bare Mo(110), surface Mo atom (bonded to H and 10 Mo, and to Si of the adsorbate; level with the adsorbate-free surface's top heavy atom; one of 2 alike) beside the adsorbed product of the step SiH2Cl2 → SiH2Cl* + Cl*, coverage 0.89 per nm²; r²SCAN+rVV10 (remark: the product may have lower forms); Mo-H bond distance: 1.85 Å; lower end of the Mo–Mo bond-length range: 2.70 Å; length of the longest molybdenum–molybdenum bond: 3.18 Å; Mo–Si bond length to the adsorbate: 2.50 Å